DFT results

crystal & system & method & remark & result \\
\hline
α-cristobalite SiO$_2$(101) surface with 4.9 single silanol groups per nm² & C atom (in C8H18MoN2; bonded to N and 3 C; one of 2 alike) of the adsorbed product of the step O-Mo(NtBu)2(NMe2)* + H → O-Mo(NtBu)2* + HNMe2 (earlier: Mo(NtBu)2(NMe2)2 binds at O-H and loses NMe2 as HNMe2), coverage 0.61 per nm² & PBEsol ΔSCF on r2SCAN+rVV10 geometries & not checked against measurements; the product may have lower forms & core-level C 1s binding-energy shift (relative to C bonded to N and 3 C in gaseous Mo(NtBu)2(NMe2)2) 0.12 eV \\
O(2×1)/Mo(110) with threefold-hollow adsorption at θ_O = 0.5 & C atom (bonded to 2 H and 2 C; C-C 1.51 to 1.52 Å) of intact adsorbed BuSH, coverage 0.89 per nm² & r2SCAN ΔSCF on r2SCAN+rVV10 geometries & not checked against measurements; at best metastable, as a reacted form is lower & core-level C 1s binding-energy shift (relative to C bonded to 2 H and 2 C in gaseous BuSH, 1.52 and 1.53 Å from its heavy neighbours, after adding the adsorbate-free surface's work function) -0.81 eV; initial-state part of the C 1s shift (relative to C bonded to 2 H and 2 C in gaseous BuSH, 1.52 and 1.53 Å from its heavy neighbours, after adding the adsorbate-free surface's work function) 1.36 eV; final-state (screening) part of the C 1s shift (relative to C bonded to 2 H and 2 C in gaseous BuSH, 1.52 and 1.53 Å from its heavy neighbours, after adding the adsorbate-free surface's work function) -2.17 eV \\
hydroxylated ($\bar{1}$11) face of monoclinic-phase HfO$_2$ bearing 2.3 terminal and 2.3 bridging OH groups per square nanometer & C atom (in C6H6N; bonded to N and 2 C) of the adsorbed product of the step OH* + aniline → NHPh* + H2O, coverage 0.76 per nm² & r2SCAN ΔSCF on r2SCAN+rVV10 geometries & not checked against measurements; the product may have lower forms & C 1s core-level shift relative to C bonded to N and 2 C in gas-phase aniline -0.90 eV; initial-state part of the C 1s shift (relative to C bonded to N and 2 C in gaseous aniline) 0.47 eV; final-state (screening) part of the C 1s shift (relative to C bonded to N and 2 C in gaseous aniline) -1.37 eV \\
amorphous Al2O3 with 7.2 OH per nm² & C atom (in C6H19AlN3; bonded to 3 H and N; C-N 1.45 Å; one of 4 alike) of reacted Al(NMe2)3 (turned into C6H19AlN3 (with H from the slab, on Al and O)), coverage 0.90 per nm² & PBEsol ΔSCF on r2SCAN+rVV10 geometries & not checked against measurements; one small patch, and a learned potential made the glass; the surface is metastable, as it has a lower form; other products may be lower & C 1s binding energy shift relative to C bonded to 3 H and N in gas-phase Al(NMe2)3 0.08 eV \\
Ru(0001) surface with a 1/4 ML p(2×2) oxygen adlayer in hcp hollow sites & C atom (bonded to 2 C, and to 2 Ru of the surface; one of 2 alike) of intact adsorbed 3-hexyne, coverage 0.99 per nm² & PBEsol ΔSCF on r2SCAN+rVV10 geometries & not checked against measurements & core-level C 1s binding-energy shift (relative to C bonded to 2 C in gaseous hexyne, after adding the adsorbate-free surface's work function) -0.83 eV \\
(110) face of silicon whose topmost atoms each carry a single hydrogen atom & C atom (in C5H9O2; bonded to H, O and 2 C) of reacted acetylacetone (enol) (turned into C5H9O2 (with H from the slab, on Si)), coverage 0.80 per nm² & PBEsol ΔSCF on r2SCAN+rVV10 geometries & not checked against measurements; other products may be lower & E$_B$(C 1s) − E$_B$(C 1s of Hacac gas, site bonded to O and 2 C with heavy atoms at 1.25, 1.43 and 1.50 Å) -1.74 eV \\